Calculated properties

Crystal  System  Theory  Remark  Result
hydroxyl-terminated monoclinic HfO₂(1̄11) with 2.3 terminal and 2.3 bridged OH per nm²  band of the symmetric C-H stretch of CH3 bonded to S (one mode per cell) at the reacting site after the step OH* + MeSO3H → O3SMe* + H2O, A_cell = 1.3 nm²  DFT (PBEsol)  such values missed their lab check in r2SCAN+rVV10; the product may have lower forms  harmonic wavenumber 2981 cm^-1
amorphous Si3N4 with 4.3 NH2 and 4.3 NH per nm²  etch step (*N)2Si(OH)2 + H2O(g) + H2O(g) → (*N)Si(OH)3 + *NH + H2O(g) (H2O breaking the Si-N back bond, with a second H2O as the proton's relay; once the site has reacted with 1 H2O), at the Si that starts bonded to O at 1.63, O at 1.66, N at 1.75 and N at 1.79 Å, whose 1.75 Å bond breaks, 1.16 nm² cell  HSE06-D3(BJ)//r2SCAN+rVV10  r2SCAN+rVV10 missed its lab check on barriers; its edge-sharing tetrahedra may be unusually reactive; one patch of a glass that a learned potential made; one site of one small amorphous model; the surface is metastable, as it has a lower form  activation energy from the adsorbed state 2.06 eV; relative TS energy (separated reactants = 0) 0.82 eV; E(TS) − E(adsorbed products) 0.71 eV
(OH + H)/Si(100)-(2×1) (one pair per dimer, all OH on one side of the row)  Si atom (in SiH2; bonded to 2 H, and to 2 O of the surface) of the adsorbed product of the step O-H* + O-SiH2Cl* → (O)2SiH2* + HCl (earlier: SiH2Cl2 binds at O-H and loses Cl as HCl), adsorbate coverage of 0.85 per nm²  r2SCAN+rVV10  the surface is metastable, as it has a lower form; the product may have lower forms  r(Si-H) 1.48 Å; closest Si–O contact distance to the surface 1.64 Å; Si-O bond length to surface (max) 1.65 Å; z − z(top heavy atom of the adsorbate-free surface) 0.8 Å
acetylacetone (enol) adsorbed on bare 4H-SiC(11-20)  coverage 0.93 per nm², reacted: split into C5H7O2 (on C and Si) and H (on C), 1 O-H bond opened and 1 C-C bond formed  ωB97M-V//r2SCAN+rVV10  the same calculation in r2SCAN+rVV10 missed its lab check; other products may be lower  reactive adsorption energy relative to the gas-phase molecule (negative = exothermic) -5.64 eV